DFT results

VSi3C4 (space group #156) was studied in vdW-DF2, where its electronic DOS in a window of about ±0.2 eV centered on the Fermi energy equals 0.236 states/eV per atom, its electron spin polarization in an energy window around EF equals -15.87 % and its largest atomic spin magnetic moment equals 0.673 μ_B.

Within DFT (PBE), fcc Fe (space group #225) (remark: not the ground state; doubtful) is found to have an electronic DOS in a window of about ±0.2 eV centered on the Fermi energy of 1.482 states/eV per atom, an elastic tensor component C11 of 337.8 GPa, an elastic tensor component C12 of 148.7 GPa, a VRH Poisson's ratio of 0.228 and a longitudinal acoustic velocity (polycrystalline average) of 6.738 km s⁻¹. Experimentally, it has a C11 of 154 GPa (fcc, 1428 K) and a C12 of 122 GPa (γ (fcc), single crystal, 1428 K, adiabatic, approximate). Experimentally, Fe (Im-3m) has a Poisson's ratio of 0.293 (293 K, soft) and a longitudinal speed of sound of 5950 m/s (polycrystal, electrolytic).

Ge2ZrO6 (space group #71) (in the Hf2ZrO6 lattice) was studied in DFT (PBE) (remark: doubtful), where its electronic DOS in a window of about ±0.2 eV centered on the Fermi energy equals 0.041 states/eV per atom.

NbN (space group #225) was studied in DFT-LDA, where its electronic DOS in a window of about ±0.2 eV centered on the Fermi energy equals 0.501 states/eV per atom.

TiSi (space group #65) (biaxially strained by -2.4% in the (100) plane) was studied in DFT (PBE), where its electronic DOS in a window of about ±0.2 eV centered on the Fermi energy equals 0.551 states/eV per atom and its mean in-plane stress σ∥ (positive = tensile) equals -4.396 GPa.

Within TPSS, CdTi4P4S (space group I4/mmm) is found to have an electronic DOS in a window of about ±0.2 eV centered on the Fermi energy of 0.702 states/eV per atom.

NbAl3C4 (space group #65) was studied in DFT (r2SCAN), where its electronic DOS in a window of about ±0.2 eV centered on the Fermi energy equals 0.493 states/eV per atom.

Within DFT-LDA, VMo3N4 (space group P-3m1) (+2% biaxial strain in the (0001) plane) is found to have an electronic DOS in a window of about ±0.2 eV centered on the Fermi energy of 0.457 states/eV per atom.